DFT results

r2SCAN gives Mg5Au6Ge [Cmmm] an interband ε2 at 3 eV of 6.5 and an interband ε2 at 5 eV of 3.1.